amorphous Y0.9Ta0.1O1.6 on GaN | dielectric-dependent PBE0 (remark: a learned potential made the glass) | computed insulator gap: 5.732 eV